Simulation summary

At the PBEsol level, the (100) surface plane of WRu3 in I4/mmm (5.7 Å thick layer) shows a surface energy of 3.6 J/m^2. At the r²SCAN level, the (110) surface plane of Ti2Nb2CN3 in P4/mmm (4.3 Å thick layer) shows a surface energy of 1.5 J/m^2. According to LDA, the (010) surface of Sc2ZrNiAu2Al3 in Amm2 (18.7 Å film) (remark: doubtful: it includes the strain energy of another functional's geometry) has a surface energy of 1.9 J/m^2. At the PET-OMat-S (machine-learned potential) level, the (110) surface of CrIr2Zn in P4/mmm (3.8 Å film) shows a surface energy of 2.6 J/m^2. At the PBEsol level, the (0001) surface plane of Ni3AuBi8 in R-3 (11.2 Å thick layer) (remark: doubtful: the cells may differ in a second way, such as a distortion that only some of them made, so their differences needn't come from the stated change) shows a surface energy of 0.9 J/m^2. According to SOGGA, the (010) surface plane of UFeSi in Pnma (5.8 Å thick layer) (remark: doubtful: it includes the strain energy of another functional's geometry) has a surface energy of 2.3 J/m^2. According to HSE06, the (100) surface plane of ScAgTe2 in P-421m (13.4 Å thick layer) has a surface energy of 0.4 J/m^2. According to HSEsol, the (101) surface plane of YMn2Ga4 in I4/mmm (12.1 Å thick layer) (remark: doubtful: it includes the strain energy of another functional's geometry) has a surface energy of 0.9 J/m^2. According to r2SCAN+rVV10, the (100) surface plane of Fr2WOCl5 in I4mm (14.3 Å thick layer) has a surface energy of 0.2 J/m^2. At the r²SCAN level, the (010) surface of Ta5W in Cmmm (20.8 Å film) shows a surface energy of 2.6 J/m^2. At the r2SCAN+SOC level, the (10-10) surface plane of NbCu2 in P63/mmc (12.5 Å thick layer) (remark: doubtful: it includes the strain energy of another functional's geometry) shows a surface energy of 2.0 J/m^2. At the r²SCAN level, the (11-20) surface plane of ordered Mg0.25Cd0.25Zn0.5Te in R3m (11.0 Å thick layer) shows a surface energy of 0.3 J/m^2. At the HSE06 level, the (110) surface of V5Mo4 in I4/mmm (6.4 Å film) (remark: doubtful: it includes the strain energy of another functional's geometry) shows a surface energy of 3.1 J/m^2. According to HISS, the (100) surface of V3C in Pmmn (10.4 Å film) (remark: doubtful: it includes the strain energy of another functional's geometry) has a surface energy of 3.1 J/m^2. At the PBEsol level, the (110) surface plane of Ba2Ag in I4/mmm (11.5 Å thick layer) shows a surface energy of 0.4 J/m^2. According to PBEsol, the (110) surface of MgMnAu2 in Fm-3m (6.8 Å film) has a surface energy of 1.1 J/m^2.